First-principles data

When a nanosheet of TaSnSeS3 is calculated with WC, the electronic DOS in a window of about ±0.4 eV centered on the Fermi energy is 0.331 states/eV per atom and the enthalpy of mixing from the two-dimensional end members TaSnS4 and TaSnSe4 of the same structure type is -3.378 meV per atom.
When a neutral H interstitial in RhNiAs in P4/nmm (24-atom cell) is calculated with r2SCAN, the electronic DOS in a window of about ±0.4 eV centered on the Fermi energy is 0.239 states/eV per atom.
We ran rSCAN on monoclinic Ga2B2N2SbAs in Pm and found that its electronic DOS in a window of about ±0.4 eV centered on the Fermi energy is 0.049 states/eV per atom.
We ran PBEsol on Cl substituting for S (next to 3 Ti) in Na2CuTiS4 in P-6m2 (6.25% Cl) and found that its electronic DOS in a window of about ±0.4 eV centered on the Fermi energy is 0.494 states/eV per atom.